Calculated properties

We ran r2SCAN meta-GGA on Co3Ni4 (I4/mmm) and found that its spin-spiral energy gain over the lowest collinear state is 0.0 meV per magnetic atom, its canting angle from collinear alignment of the spin spiral's closest spins that rotate relative to each other is 0.00 degrees and its turn angle per unit length of the magnetic spiral is 0 ° per nm.